Simulation summary

According to HSE, Si on La's site next to interstitial O in hexagonal La2O3 in P-3m1 (charge 0, spin 1/2, about C1 symmetry, nucleus: Si with 4 O at 1.65 to 1.66 Å, part of the defect, 3.07 Å from the atom with the most spin) (remark: this charge is never the stable one) has a local spin population from Voronoi analysis of -0.001 electrons, an integrated s spin density inside the atomic PAW sphere of -0.002 electrons, a l = 1 component of the spin population in the atom's PAW sphere of -0.003 electrons and a d contribution to the site's PAW-sphere spin magnetisation of 0.002 electrons.
At the DD-PBE0 on HSE06 geometries level, Hf on Al's site next to Hf on Al's site in wurtzite AlN in P63mc (charge 0, spin 1, about Cs symmetry, nucleus: Hf with 5 N at 2.05 to 2.90 Å, part of the defect and with the most spin, mean of 2 alike) (remark: the ground state is unsure) shows a local spin population from Voronoi analysis of 0.549 electrons.
According to r2SCAN on HSE06 geometries, a pair made of interstitial H and Y substituting for Hf in hafnium oxide in Pca2_1 (charge -1, spin 1/2, about C1 symmetry, nucleus: Hf with 7 O at 2.03 to 2.26 Å, 4.35 Å from the atom with the most spin) (remark: this charge is never the stable one; the electron may be partly the host's own) has a local spin population from Voronoi analysis of 0.006 electrons.
At the r2SCAN on HSE06 geometries level, Sn on Si's site next to interstitial Cu in diamond cubic Si in Fd-3m (charge 0, spin 1/2, about C2v symmetry, nucleus: Si with 3 Si at 2.34 to 2.37 Å, 1 Cu at 2.44 Å and 1 Sn at 2.59 Å, 2.44 Å from the atom with the most spin, mean of 2 alike) (remark: probably depends on the cell's size) shows a local spin population from Voronoi analysis of 0.015 electrons.
According to r2SCAN on HSE06 geometries, Mn on Hf's site in HfSiO4 in I41/amd (charge 0, spin 3/2, about C2v symmetry, nucleus: Si with 4 O at 1.60 to 1.64 Å, 2.66 Å from the atom with the most spin) has a local spin population from Voronoi analysis of 0.004 electrons.
At the r2SCAN on HSE06 geometries level, Si on C's site next to vanadium (V, which isn't a vacancy) on Si's site in 4H-SiC in P63mc (4H polytype, charge 0, spin 1/2, on the quasi-cubic site of C and the quasi-cubic site of Si, about C1 symmetry, nucleus: C with 3 Si at 1.85 to 1.86 Å and 1 V at 1.99 Å, 1.99 Å from the atom with the most spin) shows a local spin population from Voronoi analysis of 0.021 electrons.
At the HSE level, F on O's site next to a vacancy of O in cubic Y2O3 in Ia-3 (charge 0, spin 1/2, about C1 symmetry, nucleus: Y with 5 O at 2.21 to 2.36 Å, 3.88 Å from the atom with the most spin) shows a local spin population from Voronoi analysis of 0.041 electrons, an integrated s spin density inside the atomic PAW sphere of -0.002 electrons, a l = 1 component of the spin population in the atom's PAW sphere of 0.009 electrons, a d contribution to the site's PAW-sphere spin magnetisation of 0.008 electrons and a N_f↑ − N_f↓ in the atom's PAW sphere of 0.002 electrons.
According to HSE, a pair made of C substituting for O and C substituting for O in ordered Hf0.5Zr0.5O2 in Pc (polar orthorhombic phase, Hf and Zr in alternate (001) planes, charge +1, spin 1/2, on the O site with 2 Hf and 2 Zr at a mean 2.19 Å and the O site with 2 Hf and 2 Zr at a mean 2.19 Å, about C1 symmetry, nucleus: Hf with 6 O at 2.03 to 2.26 Å and 1 C at 2.43 Å, 2.43 Å from the atom with the most spin) (remark: this charge is never the stable one) has a local spin population from Voronoi analysis of 0.006 electrons and a d contribution to the site's PAW-sphere spin magnetisation of 0.004 electrons.
According to DD-PBE0 on HSE06 geometries, a pair made of Sc substituting for Zr and La substituting for Zr in monoclinic zirconia in P2_1/c (charge -1, spin 1/2, about C1 symmetry, nucleus: La with 7 O at 2.25 to 2.48 Å, part of the defect, 2.37 Å from the atom with the most spin) (remark: this charge is never the stable one) has a local spin population from Voronoi analysis of 0.023 electrons.
According to DD-PBE0 on HSE06 geometries, a substitutional Mg impurity in germanium (at the measured lattice, charge -1, spin 1/2, about Cs symmetry, nucleus: Ge with 4 Ge at 2.45 Å, 3.88 Å from the atom with the most spin, mean of 2 alike) (remark: not fully relaxed; probably depends on the cell's size; sensitive to the k-mesh) has a local spin population from Voronoi analysis of 0.028 electrons.
At the HSE level, a pair made of Hf substituting for Al and F substituting for O in theta-alumina in C2/m (charge -1, spin 1/2, on the O site with 3 Al at a mean 1.83 Å and the Al site with 6 O at a mean 1.93 Å, about C1 symmetry, nucleus: F with 2 Al at 1.88 to 1.93 Å and 1 Hf at 2.20 Å, part of the defect, 2.2 Å from the atom with the most spin) shows a local spin population from Voronoi analysis of 0.053 electrons and a l = 1 component of the spin population in the atom's PAW sphere of 0.013 electrons.
According to HSE, Pt on Ti's site in rutile TiO2 in P42/mnm (charge +1, spin 1/2, about C1 symmetry, nucleus: Ti with 6 O at 1.82 to 2.12 Å, 2.12 Å from the atom with the most spin) has a local spin population from Voronoi analysis of -0.012 electrons, an integrated s spin density inside the atomic PAW sphere of -0.001 electrons, a l = 1 component of the spin population in the atom's PAW sphere of -0.002 electrons and a d contribution to the site's PAW-sphere spin magnetisation of -0.010 electrons.
According to DD-PBE0 on HSE06 geometries, a pair made of S substituting for O and C substituting for O in α-quartz silica (charge +1, spin 1/2, about C1 symmetry, nucleus: Si with 3 O at 1.58 to 1.60 Å and 1 S at 2.27 Å, 3.61 Å from the atom with the most spin) has a local spin population from Voronoi analysis of 0.045 electrons.
At the HSE level, a pair made of Ga on the As site and As on the Ga site in gallium arsenide (charge -1, spin 1/2, about C3v symmetry, nucleus: Ga with 4 As at 2.45 to 2.46 Å, 6.11 Å from the atom with the most spin, mean of 6 alike) (remark: this charge is never the stable one) shows a local spin population from Voronoi analysis of 0.009 electrons, an integrated s spin density inside the atomic PAW sphere of 0.004 electrons and a l = 1 component of the spin population in the atom's PAW sphere of 0.004 electrons.
According to r2SCAN on HSE06 geometries, Sc substituting for Sn in tetragonal rutile tin dioxide (charge +1, spin 1, about C2v symmetry, nucleus: Sn with 6 O at 2.04 to 2.09 Å, 4.81 Å from the atom with the most spin, mean of 4 alike) has a local spin population from Voronoi analysis of 0.000 electrons.
At the PBEsol on HSE06 geometries level, a pair made of a vacancy on the Si sublattice and Ga substituting for Si in zinc-blende Si0.5Ge0.5 in F-43m (an ordered alloy, charge 0, spin 1/2, about C1 symmetry, nucleus: Si with 4 Ge at 2.39 to 2.43 Å, 5.95 Å from the atom with the most spin) shows a local spin population from Voronoi analysis of 0.035 electrons.
According to PBEsol on HSE06 geometries, Al substituting for Si in zirconium silicate in I4_1/amd (charge 0, spin 1/2, about Cs symmetry, nucleus: Si with 4 O at 1.62 to 1.63 Å, 3.3 Å from the atom with the most spin) (remark: a lower, rearranged state exists) has a local spin population from Voronoi analysis of -0.001 electrons.
At the r2SCAN on HSE06 geometries level, a pair made of Si on the N site and B substituting for Si in beta-silicon nitride (charge +1, spin 1/2, on the N site with 3 Si at a mean 1.73 Å, about C1 symmetry, nucleus: Si with 3 N at 1.71 to 1.72 Å and 1 Si at 2.21 Å, 2.21 Å from the atom with the most spin) shows a local spin population from Voronoi analysis of 0.028 electrons.
At the DD-PBE0 on HSE06 geometries level, a pair made of a vacancy on the P sublattice and S substituting for P in indium phosphide (charge +1, spin 1/2, about C1 symmetry, nucleus: In with 4 P at 2.55 to 2.56 Å, 4.23 Å from the atom with the most spin) (remark: this charge is never the stable one) shows a local spin population from Voronoi analysis of 0.017 electrons.
At the DD-PBE0 on HSE06 geometries level, Li substituting for Ga in gallium phosphide (charge -1, spin 1/2, about C3v symmetry, nucleus: Ga with 4 P at 2.33 to 2.38 Å, 6.01 Å from the atom with the most spin, mean of 3 alike) shows a local spin population from Voronoi analysis of 0.009 electrons.
According to r2SCAN on HSE06 geometries, vanadium substituting for Si in disilicon dinitride oxide in Cmc2_1 (charge 0, spin 1/2, about C1 symmetry, nucleus: V with 1 O at 1.75 Å and 3 N at 1.84 to 1.85 Å, part of the defect and with the most spin) has a local spin population from Voronoi analysis of 0.949 electrons.